Simulation summary

Formula, Space group, Method, Magnetization M [μB/atom]
LuGaF₆, R3̄, r²SCAN, 0.0
TlCuZrSe₃, Cmcm, r²SCAN, 0.0
TaI₃F₆, P1, r2SCAN+D4, 0.0
Li₆Cu₈Zn₁₅, R3̄m, r²SCAN, 0.0
tantalum dihydride, Fm3̄m, r²SCAN, 0.0
Y₂Co₂I, P6₃/mmc, r2SCAN+rVV10, 0.0
ZrIBr, C2/m, r2SCAN+rVV10, 0.0
Ti(SeO₃)₂, P3̄, r²SCAN, 0.0